Computed values

Bi(0001) deposited on ε-TaN-type TaN(10−11) by r²SCAN+rVV10 -> work of separation 1.11 J/m^2, adhesion energy Wad (capped at twice the metal's surface energy) 0.622 J/m^2, contact angle 0 °, vertical distance across the interface 1.95 angstrom
NbN on top of Ga2AsSb(001) by r²SCAN with HSE06 band edges (remark: this method failed a lab check: a barrier's change between two contacts on one III–V crystal; this method failed a lab check: a barrier's change between two nitrides or other such compounds on Si or Ge) -> barrier height ΦBn 0.513 eV, barrier height ΦBp -0.102 eV
Pm-3m CuAu3(110) on P4/mmm MnIr(110) by r²SCAN+rVV10 -> work of separation 3.68 J/m^2, shortest interfacial contact distance 2.54 angstrom, Φ(CuAu3) − Φ(MnIr) -0.112 eV
orthorhombic Bi2O2S(021)/orthorhombic GeSe(100) by r²SCAN+rVV10 -> work of separation 0.511 J/m^2, shortest interfacial contact distance 1.94 angstrom, interfacial dipole -0.918 eV
TaC(100)/single-layer SnSe contact by r²SCAN+rVV10 with HSE06 band edges (remark: the sheet didn't stay whole; this method failed a lab check: a barrier's change between two contacts, against spectra) -> barrier height ΦBn 0.341 eV, barrier height ΦBp 1.20 eV
Zr6N (P-31m) by r2SCAN -> ρ 6.43 g/cc, E_compound − E_competing phases 18 meV atom⁻¹, cohesive energy per atom 6.14 eV per atom, DOS at EF 0.84 per eV per atom
P63/mcm Sc5Ge3(0001) on R-3m Bi2Te3(0001) by r²SCAN+rVV10 (remark: this method failed a lab check: work of separation) -> work of separation 1.84 J/m^2
Ag(001) deposited on SnO2(101) by r²SCAN+rVV10 -> vertical distance across the interface 1.98 angstrom
CaPbF4 (P4/mmm) by r2SCAN -> shear modulus μ 32 GPa, Young's modulus (Y) 85 GPa
CuGePSe (Pca21), partner: MgO(001) by r2SCAN -> work of adhesion to MgO(001) (r2SCAN) 0.13 J/m^2
cubic LaMg2(100)/tetragonal TiAlN2(001) [rock salt (100)] by r²SCAN+rVV10 -> work of separation 1.44 J/m^2, shortest interfacial contact distance 2.53 angstrom, Φ(LaMg2) − Φ(TiAlN2) 1.31 eV
β-(InxGa1−x)2O3 (x = 0.125)/β-Al0.25In0.5Ga1.25O3 heterojunction, pseudomorphic on β-In0.25Ga1.75O3(−201) by a dielectric-dependent hybrid + SOC -> conduction band offset (β-Al0.25In0.5Ga1.25O3 relative to β-In0.25Ga1.75O3) 0.0874 eV, calculated band gap Eg of β-In0.25Ga1.75O3 4.76 eV, calculated band gap Eg of β-Al0.25In0.5Ga1.25O3 4.63 eV
CaSnO3/YScO3 heterojunction, pseudomorphic on Ba0.5Sr0.5TiO3(001) by a dielectric-dependent hybrid + SOC -> valence band offset (CaSnO3 relative to YScO3) -0.922 eV, calculated band gap Eg of CaSnO3 5.01 eV, calculated band gap Eg of YScO3 6.69 eV
a-ZrO2 with a Ba3Ti overlayer by r²SCAN with HSE06 band edges (remark: a learned potential made the glass; doubtful) -> barrier height ΦBp 4.38 eV
trigonal SrMg2Sb2(0001)/monoclinic ZrO2(110) heterointerface by r²SCAN+rVV10 with HSE06 band edges -> valence band offset (SrMg2Sb2 relative to ZrO2) 3.87 eV, conduction band offset (SrMg2Sb2 relative to ZrO2) -0.0415 eV
P63mc AlN(10-10) on P63/mmc MgMoN2(10-10) by r²SCAN+rVV10 -> work of separation 1.36 J/m^2, shortest interfacial contact distance 2.34 angstrom, interfacial dipole -0.129 eV
orthorhombic LiC(011)/cubic Mg3NF3(100) by r²SCAN+rVV10 -> work of separation 0.838 J/m^2, shortest interfacial contact distance 1.89 angstrom, interfacial dipole 0.282 eV
D0a Cu3Al(001)/hexagonal LaGa2(0001) by r²SCAN+rVV10 -> work of separation 2.51 J/m^2, shortest interfacial contact distance 2.43 angstrom, Φ(Cu3Al) − Φ(LaGa2) 0.479 eV
monolayer AlOCl stacked on monolayer GeI2 by r²SCAN+rVV10 with HSE06 band edges (remark: this method failed a lab check: barrier for holes) -> valence band offset (GeI2 relative to AlOCl) 2.66 eV
monolayer GaSe on ZrC(100) by r²SCAN+rVV10 with HSE06 band edges (remark: this method failed a lab check: a barrier's change between two contacts, against spectra) -> barrier height ΦBn 0.490 eV, barrier height ΦBp 2.50 eV
CaSi on top of Ge(100) by r²SCAN with HSE06 band edges -> barrier height ΦBn 0.480 eV, barrier height ΦBp 0.172 eV
I41/amd TiO2(112) on I-42d CaGeN2(001) by r²SCAN+rVV10 with HSE06 band edges -> valence band offset (TiO2 relative to CaGeN2) -2.30 eV, conduction band offset (TiO2 relative to CaGeN2) -2.72 eV
bilayer of CrOCl by r²SCAN+rVV10 (remark: this method failed a lab check: normal stiffness) -> normal interface stiffness (Knn) 45.0 GPa/nm
rhombohedral ScAlCO(11-20)/tetragonal NiF2(100) by r²SCAN+rVV10 -> work of separation 2.84 J/m^2, shortest interfacial contact distance 1.76 angstrom, interfacial dipole -2.28 eV